First-principles data

Pt4CuAl3 (space group Pmmm) by r²SCAN -> crystal density 13.67 g/cc, average nearest-neighbor distance 2.630 Å, lattice parameter a 3.549 Å, unit cell dimension b 3.983 Å, cell parameter along the c axis 7.948 Å, average distance from Pt to its 8 nearest neighbors 2.667 Å
Zn2SeS (space group P4/mmm), 3 + 3 superlattice by r²SCAN -> crystal density 5.721 g/cc, average nearest-neighbor distance 2.523 Å, lattice parameter a 3.679 Å, cell parameter along the c axis 15.56 Å, average distance from Se to its 6 nearest neighbors 2.633 Å, average distance from S to its 6 nearest neighbors 2.564 Å
Ga2SbAs (space group P3m1), 1 + 1 superlattice by r²SCAN -> crystal density 5.409 g/cc, average nearest-neighbor distance 2.513 Å, lattice parameter a 4.163 Å, cell parameter along the c axis 6.876 Å, average distance from As to its 4 nearest neighbors 2.510 Å, average distance from Sb to its 4 nearest neighbors 2.610 Å
ordered Sc<sub>0.5</sub>Ga<sub>0.5</sub>N (space group Pmc2<sub>1</sub>, orthorhombic) by PBEsol -> crystal density 4.673 g/cc, average nearest-neighbor distance 1.978 Å, lattice parameter a 3.351 Å, unit cell dimension b 5.921 Å, cell parameter along the c axis 5.111 Å, average distance from Ga to its 4 nearest neighbors 1.967 Å